DFT results

crystal, space group, system, theory, result, experiment
tetragonal F1 K1 Nb4 O5, "P4/mmm, No. 123", -, r2SCAN, "near-Fermi-level density of states (DOS, window half-width ≈ 0.4 eV) 0.202 states/eV per atom", -
W3MoSi8, P2/m, -3.6% biaxial strain in the (010) plane, PBEsol, longest W–neighbour distance in the first coordination sphere 2.612 Å; ε_zz (z normal to the (010) plane) 1.299 %, -
hexagonal Co1 Rh1, "P-6m2, No. 187", +0.5% biaxial strain in the (11-20) plane, PBEsol, calculated E_gap 0.0 eV, -
hexagonal Al1 B7 N8, "P-6m2, No. 187", at 2 GPa, GLLB-SC, calculated direct band gap 5.101 eV, -
tetragonal Ag1 In1 O1, "P4/mmm, No. 123", -, RPBE, stiffness matrix element C44 7.19 GPa, -
CuO, P42/mmc, +1.5% biaxial strain in the (001) plane, PBE, lattice parameter along the a axis 2.997 Å; cell length c 5.107 Å; calculated density 5.760 g/cm3; nearest-neighbor distance averaged over all atoms 1.969 Å; minimum first-shell distance around Cu 1.969 Å; longest Cu–neighbour distance in the first coordination sphere 1.969 Å, "unstrained CuO (tenorite, C2/c): density 6.5 g/cm³ (mineral specific gravity)"
rhombohedral Hg5 S3 Se2, "R3m, No. 160", +1% biaxial strain in the (0001) plane, PBEsol, lattice parameter along the a axis 4.272 Å; cell length c 51.44 Å; calculated density 7.703 g/cm3; nearest-neighbor distance averaged over all atoms 2.587 Å; minimum first-shell distance around Se 2.639 Å; longest Se–neighbour distance in the first coordination sphere 2.669 Å, -
orthorhombic Al1 As5 Ga2 In2, "Imm2, No. 44", "+3.6% biaxial strain in the (001) plane, other dimensions held", PBEsol, nearest-neighbor distance averaged over all atoms 2.562 Å; minimum first-shell distance around As 2.531 Å; longest As–neighbour distance in the first coordination sphere 2.668 Å, -